Calculations on the etch step (*Si)2(*SiH)SiF + HF(g) → (*Si)2SiF2 + *SiH2 (HF breaking the Si-Si dimer bond; biaxially strained by +2%) on H-terminated Si(100)-(2×1) (one H per dimer atom) (1.23 nm² slab model) with r2SCAN+rVV10 (remark: not checked against measurements) yield an initial-state adsorption energy E<sub>ad</sub> (negative for binding) of -0.40 eV and an energy of the product state with respect to the non-interacting reactants of -1.65 eV.

Calculations on the reaction C3H8(g) → CH(CH3)2* + H* (dissociative adsorption; CH(CH3)2 goes to the Al rest atom and H to the Al adatom) at an adatom and the nearest rest atom (bare Al and bare Al) on clean AlN(0001) 2x2, Al adatom model (lateral cell area of 1.00 nm²) with transition-state theory on HSE06-D3(BJ)//r2SCAN+rVV10 (remark: r2SCAN+rVV10 missed its lab check on barriers) yield a log10 r (r in s⁻¹ per free site), from the gas phase at 1 Torr and 1100 °C of 0.0, a log10 r (r in s⁻¹ per free site), from the gas phase at 1 Torr and 1350 °C of 0.5 and a log10 r (r in s⁻¹ per free site), from the gas phase at 1 Torr and 1600 °C of 0.8.

With ωB97X-D3(BJ), we obtain for gaseous BCl2SiClF2 an electric dipole moment of 1.27 D.

With LAK + Boltzmann transport with a constant relaxation time, we obtain for tetragonal LuCuSb<sub>2</sub> in P4/nmm, #129 (relaxed using the r2SCAN functional) (remark: the same calculation in r2SCAN missed its lab check on Hall coefficients for a constant mean free path; the mean Hall coefficient's sign depends on the scattering that is assumed; so anisotropic that a polycrystal's value can lie far from the mean) an ordinary R<sub>H</sub> at 295 K (H ∥ a, low-field limit, negative if electron-like) of -4.04 ×10⁻¹⁰ m³/C, a low-field ordinary Hall coefficient R<sub>H</sub> at 295 K for B ∥ c of 0.661 ×10⁻¹⁰ m³/C and a low-field ordinary Hall constant at 295 K, averaged over field directions (positive if hole-like) of -2.47 ×10⁻¹⁰ m³/C.

With HSE06 on r2SCAN+rVV10 geometries, we obtain for the 180° (100) wall between ferroelectric domains of Pca21 orthorhombic HfO<sub>2</sub> (tetragonal pattern kept, polar layers shifted by half a cell, -3% biaxial strain perpendicular to the polar axis) (remark: not checked against measurements; no true barrier, as the top lies below an end in this method) a barrier to translate the whole wall by one step with each O remaining in its original cation tetrahedron of -0.1 mJ/m².

With HSE06 on r2SCAN geometries, we obtain for an O atom (bonded to 2 In and 3 Zn; 3.35 Å from the defect) at an O vacancy (charge +2; the missing O was bonded to 3 In and 2 Zn; nearest metals Zn at 2.2 Å, In at 2.4 Å, In at 2.4 Å, Zn at 2.4 Å and In at 2.6 Å) in amorphous indium-zinc oxide (1:2 In:Zn) (remark: such values missed their lab check; a learned potential made the glass) a ¹⁷O NMR quadrupolar coupling parameter C_Q of 2.23 MHz.

Calculations on orthorhombic Ca<sub>2</sub>MgPt<sub>2</sub> in Immm, #71 with LAK (remark: not checked against measurements) yield a spin-summed Fermi surface area of 20.7 Å⁻², a v<sub>F</sub> (Fermi-surface average) of 7.71 ×10⁵ m/s and a density of states at the Fermi level of 0.400 states/(eV atom).

Calculations on CF<sub>3</sub>⁻ formation from SnH<sub>2</sub>(CF<sub>3</sub>) by gas-phase DEA with loss of neutral SnH<sub>2</sub> with B2GP-PLYP-D3(BJ)//ωB97X-D3(BJ) (remark: not checked against measurements) yield a thermochemical reaction threshold ΔE(0 K) of -0.06 eV.

With optB86b-vdW on r2SCAN geometries, we obtain for substitutional Cu on the Ta site (Cu<sub>Ta</sub>) in tetragonal Ta<sub>4</sub>N<sub>3</sub> in I4/mmm, #139 (chemically ordered alloy, lowest inequivalent site, X-rich limits defined by the pure elements or by vacancies becoming spontaneous, ignoring other phases) (remark: not checked against measurements) a Cu impurity formation energy in the Ta-rich limit, referenced to bulk Cu of 1.56 eV and a Cu impurity formation energy in the N-rich limit, referenced to bulk Cu of 0.76 eV.

With r2SCAN+rVV10//rev-vdW-DF2, we obtain for the loss of one Cl atom from adsorbed AlCl₂F to the Al/Rh-terminated RhAl(110) surface, leaving AlClF* and Cl* (remark: this method puts whole depositions too far uphill) a surface reaction energy ΔE, each adsorbate in its own cell of -0.13 eV.

With ωB97X-D3(BJ), we obtain for gaseous SbO2Cl⁻ (doublet, anion of: chlorodioxoantimony) a zero-point energy E<sub>ZP</sub> of 0.146 eV.

With ωB97M-V//ωB97X-D3(BJ), we obtain for the gas-phase dissociation MgCpBr⁻ → MgCp + Br⁻ (remark: not checked against measurements) a dissociation energy (T = 0 K) of 1.36 eV.

With HSE06 on r2SCAN geometries, we obtain for an O atom (bonded to 1 In, 2 Ga and 1 Zn; 3.20 Å from the defect) at an O vacancy holding one H (charge -1; as H on metal; the missing O was bonded to 1 In, 1 Ga and 2 Zn; nearest metals Zn at 1.9 Å, Zn at 2.1 Å, In at 2.7 Å, Ga at 2.7 Å and Zn at 3.1 Å) in InGaZnO<sub>4</sub> in the amorphous state (remark: such values missed their lab check; a learned potential made the glass; metals trap two of the electrons, and in HSE06 such forms are almost never as stable as charge +1) a ¹⁷O NMR quadrupolar coupling parameter C_Q of -3.22 MHz.

With HISS + one-dimensional multiphonon theory with HSE06 coupling, we obtain for the H-C pair (H<sub>i</sub>–C<sub>Ge</sub>) in alpha-Ge (M<sub>tot</sub> = 1 μ_B at q = 0, M<sub>tot</sub> = 0 μ_B at q = -1, metastable state at q = 0) (remark: it has rearranged away from the named sites; from an extrapolated curve; near or past the s-wave limit, so it only shows fast capture; such values missed their lab check badly, and real capture can be far faster) a hole capture cross section by direct multiphonon emission at 300 K for the defect in charge state -1 of 5.8e-13 cm².

Calculations on the gas-phase reaction SnH3Cl → SnH2Cl + H with r2SCAN-D4//PBE0-D3(BJ) yield a bond dissociation enthalpy (BDE) at 298 K of 298.3 kJ/mol.

Calculations on a Si dangling bond (backed by one Ge, one O and one Si) near the interface of SiO2 on Si0.5Ge0.5(001) strained to Si (0.7 Å into the Si0.5Ge0.5 from interface 2, total charge +1, reaction: among the atoms of Si-H + H in a bond of the channel, a step that breaks Si-H and Si-H and forms Si-Si and H-H) with HSE06 + transition-state theory with a kT/h prefactor (remark: one path at one site in one model; a more direct path may be much lower; the H2 is bound to the site; this method missed its lab check) yield an order of magnitude, log10(k/s⁻¹), of the forward rate with zero-point vibrational energy correction at 125 °C of 1.3, an order of magnitude, log10(k/s⁻¹), of the forward rate with zero-point vibrational energy correction at 400 °C of 6.3, a common logarithm of the zero-point-corrected back-reaction rate in s⁻¹ at 125 °C of 6.0 and a common logarithm of the zero-point-corrected back-reaction rate in s⁻¹ at 400 °C of 9.1.